{"compound": "Sr3Mo2N6", "space_group": "Imm2, #44", "system": "n-type carriers", "method": "r2SCAN + SOC", "Seebeck coefficient at 900 K (doping 1e+18 per cm³) [μV/K]": -646, "Seebeck coefficient at 900 K (doping 1e+19 per cm³) [μV/K]": -449, "Seebeck coefficient at 900 K (doping 1e+20 per cm³) [μV/K]": -255, "Seebeck coefficient at 900 K (doping 1e+21 per cm³) [μV/K]": -86}
{"compound": "K2(HCO3)F·H2O", "space_group": "P2_1/m, #11", "system": "n-type carriers", "method": "HSE06 + SOC", "Seebeck coefficient at 900 K (doping 1e+18 per cm³) [μV/K]": -572, "Seebeck coefficient at 900 K (doping 1e+19 per cm³) [μV/K]": -375, "Seebeck coefficient at 900 K (doping 1e+20 per cm³) [μV/K]": -187}
{"compound": "K3SiF7", "space_group": "P4/mbm, #127", "system": "n-type carriers", "method": "r2SCAN + SOC", "Seebeck coefficient at 900 K (doping 1e+18 per cm³) [μV/K]": -559, "Seebeck coefficient at 900 K (doping 1e+19 per cm³) [μV/K]": -362, "Seebeck coefficient at 900 K (doping 1e+20 per cm³) [μV/K]": -177}
{"compound": "NaP15", "space_group": "P-1, #2", "system": "n-type carriers", "method": "HSE06 + SOC", "Seebeck coefficient at 900 K (doping 1e+18 per cm³) [μV/K]": -701, "Seebeck coefficient at 900 K (doping 1e+19 per cm³) [μV/K]": -503, "Seebeck coefficient at 900 K (doping 1e+20 per cm³) [μV/K]": -307, "Seebeck coefficient at 900 K (doping 1e+21 per cm³) [μV/K]": -134}
{"compound": "stannite Cu2HgGeS4", "space_group": "I-42m", "system": "holes", "method": "HSE06 + SOC", "Seebeck coefficient at 900 K (doping 1e+18 per cm³) [μV/K]": 715, "Seebeck coefficient at 900 K (doping 1e+19 per cm³) [μV/K]": 530, "Seebeck coefficient at 900 K (doping 1e+20 per cm³) [μV/K]": 335, "Seebeck coefficient at 900 K (doping 1e+21 per cm³) [μV/K]": 160}
{"compound": "LiHgPO4", "space_group": "P-42_1m, #113", "system": "holes", "method": "r2SCAN + SOC", "Seebeck coefficient at 900 K (doping 1e+18 per cm³) [μV/K]": 816, "Seebeck coefficient at 900 K (doping 1e+19 per cm³) [μV/K]": 617, "Seebeck coefficient at 900 K (doping 1e+20 per cm³) [μV/K]": 419, "Seebeck coefficient at 900 K (doping 1e+21 per cm³) [μV/K]": 220}
{"compound": "α-cuprous aluminum tetrachloride", "system": "n-type carriers", "method": "HSE06 + SOC", "Seebeck coefficient at 900 K (doping 1e+18 per cm³) [μV/K]": -524, "Seebeck coefficient at 900 K (doping 1e+19 per cm³) [μV/K]": -328, "Seebeck coefficient at 900 K (doping 1e+20 per cm³) [μV/K]": -149}
{"compound": "SnB2O3F2", "space_group": "P31m, #157", "system": "holes", "method": "HSE06 + SOC", "Seebeck coefficient at 900 K (doping 1e+18 per cm³) [μV/K]": 803, "Seebeck coefficient at 900 K (doping 1e+19 per cm³) [μV/K]": 604, "Seebeck coefficient at 900 K (doping 1e+20 per cm³) [μV/K]": 407, "Seebeck coefficient at 900 K (doping 1e+21 per cm³) [μV/K]": 217}
{"compound": "arsenic pentoxide", "space_group": "P2_12_12_1, #19", "system": "n-type carriers", "method": "HSE06 + SOC", "Seebeck coefficient at 900 K (doping 1e+18 per cm³) [μV/K]": -520, "Seebeck coefficient at 900 K (doping 1e+19 per cm³) [μV/K]": -323, "Seebeck coefficient at 900 K (doping 1e+20 per cm³) [μV/K]": -144}
{"compound": "pertechnetyl fluoride", "space_group": "P2_1/c, #14", "system": "holes", "method": "HSE06 + SOC", "remark": "The holes are so heavy that they may hop rather than move in bands, which the calculation assumes", "Seebeck coefficient at 900 K (doping 1e+18 per cm³) [μV/K]": 852, "Seebeck coefficient at 900 K (doping 1e+19 per cm³) [μV/K]": 653, "Seebeck coefficient at 900 K (doping 1e+20 per cm³) [μV/K]": 455, "Seebeck coefficient at 900 K (doping 1e+21 per cm³) [μV/K]": 256}
{"compound": "potassium auride oxide", "space_group": "Pm-3m, #221", "system": "n-type carriers", "method": "r2SCAN + SOC", "remark": "The undoped crystal's own electrons and holes change the coefficient by 10 μV/K or more up to 10¹⁸ per cm³ at 600 K and up to 10¹⁹ at 900 K, and the second set's often at heavier doping and lower temperature too. Those values hang on the gap, and on giving electrons and holes the same relaxation time. r2SCAN usually makes a gap too narrow. HSE06 gives these bands a gap of 1.39 eV", "Seebeck coefficient at 900 K (doping 1e+18 per cm³) [μV/K]": -258, "Seebeck coefficient at 900 K (doping 1e+19 per cm³) [μV/K]": -309, "Seebeck coefficient at 900 K (doping 1e+20 per cm³) [μV/K]": -240, "Seebeck coefficient at 900 K (doping 1e+21 per cm³) [μV/K]": -92}
{"compound": "Sr2GaSbO6", "space_group": "I4/m, #87", "system": "n-type carriers", "method": "HSE06 + SOC", "Seebeck coefficient at 900 K (doping 1e+18 per cm³) [μV/K]": -477, "Seebeck coefficient at 900 K (doping 1e+19 per cm³) [μV/K]": -282, "Seebeck coefficient at 900 K (doping 1e+20 per cm³) [μV/K]": -113}